When SnGeO4 (P21/c) (+3% biaxial strain in the (001) plane, other dimensions held) is calculated with MACE-MPA-0 (machine-learned potential), the energy relative to the unstrained cell is 23.13 meV/atom and the mean in-plane stress, positive in tension is 10.18 GPa.
When Ga<sub>2</sub>Al<sub>2</sub>N<sub>3</sub>P (Cm, monoclinic) (+3.6% uniaxial strain along [010]) is calculated with PBE, the energy relative to the unstrained cell is 10.44 meV/atom and the uniaxial stress, positive in tension is 6.939 GPa.
When delafossite CuAlO2 (R-3m) (-1.6% biaxial strain in the (0001) plane) is calculated with PBEsol, the energy relative to the unstrained cell is 6.073 meV/atom and the mean in-plane stress, positive in tension is -5.973 GPa.
We ran PET-OMat-S+D3(BJ) (machine-learned potential) on Sn2S3Se (P3m1) (-3% biaxial strain in the (11-20) plane) and found that its energy relative to the unstrained cell is 11.15 meV/atom and its mean in-plane stress, positive in tension is -2.604 GPa.
We ran PBE on α-WO<sub>3</sub> (P4/ncc, tetragonal) (+3% biaxial strain in the (100) plane) and found that its energy relative to the unstrained cell is 12.33 meV/atom and its mean in-plane stress, positive in tension is 5.048 GPa.
When MgZnSi2O6 (R3) (-1.2% uniaxial strain along [11-20]) is calculated with rigid-ion Morse (force field), the energy relative to the unstrained cell is 0.899 meV/atom and the uniaxial stress, positive in tension is -2.745 GPa.
When rock-salt TiC (Fm-3m) (+3% biaxial strain in the (111) plane) is calculated with GFN1-xTB (tight binding), the energy relative to the unstrained cell is 25.45 meV/atom and the mean in-plane stress, positive in tension is 13.15 GPa.
When Al<sub>4</sub>PAs<sub>2</sub>Sb (Pm, monoclinic) (+1.6% uniaxial strain along [001]) is calculated with MACE-MPA-0 (machine-learned potential), the energy relative to the unstrained cell is 1.741 meV/atom and the uniaxial stress, positive in tension is 1.452 GPa.
We ran SCAN on Ba<sub>2</sub>TiSnO<sub>6</sub> (P4/mmm, tetragonal) (+1.6% biaxial strain in the (001) plane) and found that its energy relative to the unstrained cell is 6.838 meV/atom and its mean in-plane stress, positive in tension is 5.144 GPa.
When CdZnSn<sub>2</sub>O<sub>6</sub> (R3, rhombohedral) (+1% biaxial strain in the (0001) plane, other dimensions held) is calculated with PBE, the energy relative to the unstrained cell is 2.590 meV/atom and the mean in-plane stress, positive in tension is 3.532 GPa.
We ran PBE+D3(BJ) on tetradymite-type Sb<sub>2</sub>SeTe<sub>2</sub> (R-3m, rhombohedral) (+0.8% biaxial strain in the (0001) plane) and found that its energy relative to the unstrained cell is 0.918 meV/atom and its mean in-plane stress, positive in tension is 0.648 GPa.
We ran WC on GaAlN<sub>2</sub> (P4/mmm, tetragonal) (-0.8% biaxial strain in the (001) plane) and found that its energy relative to the unstrained cell is 1.673 meV/atom.
When AlN (Fm-3m, cubic) (-2% biaxial strain in the (111) plane) is calculated with r²SCAN, the energy relative to the unstrained cell is 16.70 meV/atom and the mean in-plane stress, positive in tension is -16.90 GPa.
When Ga3AlN4 (P-43m) (+1.6% biaxial strain in the (001) plane) is calculated with PET-MAD-S 1.6+D3(BJ) (machine-learned potential), the energy relative to the unstrained cell is 4.774 meV/atom and the mean in-plane stress, positive in tension is 4.223 GPa.
When PtNiGeSi (P2<sub>1</sub>/m, monoclinic) (-0.75% biaxial strain in the (100) plane) is calculated with PET-OMAD-S (machine-learned potential), the energy relative to the unstrained cell is 0.964 meV/atom and the mean in-plane stress, positive in tension is -1.486 GPa.
We ran PBEsol on Ag<sub>2</sub>Ga<sub>2</sub>SeS<sub>3</sub> (P1, triclinic) (+2.4% biaxial strain in the (001) plane, other dimensions held) and found that its energy relative to the unstrained cell is 8.295 meV/atom and its mean in-plane stress, positive in tension is 2.697 GPa.
When Ge<sub>3</sub>Si<sub>3</sub>N<sub>8</sub> (P3, trigonal) (+3% biaxial strain in the (11-20) plane, other dimensions held) is calculated with PBEsol (remark: doubtful), the energy relative to the unstrained cell is 28.46 meV/atom.
We ran PET-MAD-S 1.6 (machine-learned potential) on Sc<sub>2</sub>PbS<sub>4</sub> (Pnma, orthorhombic) (+2.4% biaxial strain in the (001) plane) and found that its energy relative to the unstrained cell is 7.986 meV/atom and its mean in-plane stress, positive in tension is 2.389 GPa.
When GaAlN<sub>2</sub>O<sub>8</sub> (C2, monoclinic) (-1.6% biaxial strain in the (001) plane) is calculated with PBE, the energy relative to the unstrained cell is 1.832 meV/atom and the mean in-plane stress, positive in tension is -1.279 GPa.
We ran r2SCAN+rVV10 on 2H-MoTe<sub>2</sub> (P6<sub>3</sub>/mmc, hexagonal) (+0.5% uniaxial strain along [11-20]) and found that its energy relative to the unstrained cell is 0.203 meV/atom and its uniaxial stress, positive in tension is 0.581 GPa.
We ran SevenNet-0 (machine-learned potential) on LaYAl2O6 (I-42m) (+3% biaxial strain in the (001) plane) and found that its energy relative to the unstrained cell is 16.32 meV/atom and its mean in-plane stress, positive in tension is 7.731 GPa.
When cubic SrF<sub>2</sub> (Fm-3m, cubic) (-1.2% biaxial strain in the (110) plane) is calculated with AM05, the energy relative to the unstrained cell is 1.790 meV/atom and the mean in-plane stress, positive in tension is -1.464 GPa.
We ran LDA+U+SOC on Ba<sub>2</sub>ZrTiO<sub>6</sub> (Fm-3m, cubic) (+1.6% biaxial strain in the (110) plane) and found that its energy relative to the unstrained cell is 7.475 meV/atom and its mean in-plane stress, positive in tension is 5.500 GPa.
We ran GFN1-xTB (tight binding) on 3C-SiC (F-43m, cubic) (-1.5% biaxial strain in the (110) plane) and found that its energy relative to the unstrained cell is 7.502 meV/atom and its mean in-plane stress, positive in tension is -7.247 GPa.